Ga2Al4Sb3As3 [C2] | r²SCAN+rVV10 | E_f -0.38 eV atom⁻¹